DFT results

| compound | system | method | remark | average interatomic distance in the bonds that stretch [angstrom] |
|---|---|---|---|---|
| amorphous SiO2 with 4.1 OH per nm² | band of the symmetric C-H stretch of CH2 bonded to C and O (mixed with the symmetric C-H stretch of CH3 bonded to C; one mode per cell) at the reacting site after the step O-H* + SiMe3(OEt) → O-SiMe2(OEt)* + CH4, 1.5 nm² cell | DFT-PBEsol | one small patch, and a learned potential made the glass; the product may have lower forms | 1.105 |